formula & symmetry & system & theory & remark & result \\
\hline
B17N15 & R3m, rhombohedral & - & HSE06 & - & theoretical Eg (direct) 2.47 eV; ρ 1.83 g/cm³; formation energy with respect to competing phases 141 meV/atom \\
Th-Ru compound ThRu3 & P4/mbm, tetragonal & - & r²SCAN & - & ρ 12.45 g/cm³; formation energy with respect to competing phases 68 meV/atom; atomization energy per atom 6.41 eV/atom; DOS at EF 0.66 per eV per atom \\
NbPd2 & Immm & - & r²SCAN & - & ρ 10.85 g/cm³; formation energy with respect to competing phases -35 meV/atom; atomization energy per atom 5.30 eV/atom; DOS at EF 0.58 per eV per atom \\
Zr9C6As4 & C2/m, monoclinic & - & r²SCAN & - & ρ 6.45 g/cm³; formation energy with respect to competing phases 96 meV/atom; atomization energy per atom 6.70 eV/atom; DOS at EF 0.27 per eV per atom \\
Mg5O4F2 & P-3m1, trigonal & - & r²SCAN & - & elastic shear modulus 60 GPa; Young's modulus 143 GPa \\
ordered Cu2Te2.5Se0.5 & Pmmn, orthorhombic & - & r²SCAN & - & elastic shear modulus 14 GPa; Young's modulus 38 GPa \\
DyTaO4 & P2/c & - & HSE06 & 4f levels left out & theoretical band gap 5.7 eV \\
Ru-Pt compound Ru3Pt & R-3m, rhombohedral & (0001)-oriented surface & r²SCAN & on (0001), next to Pt & dissociative adsorption barrier of gas-phase H2O (r2SCAN) 1.07 eV; H2O dissociation barrier relative to the adsorbed molecule at the r2SCAN level 1.33 eV; energy of the H2O dissociation transition state with the r2SCAN functional 1.07 eV; DFT-r2SCAN energy of side-by-side H2O dissociation products 0.87 eV \\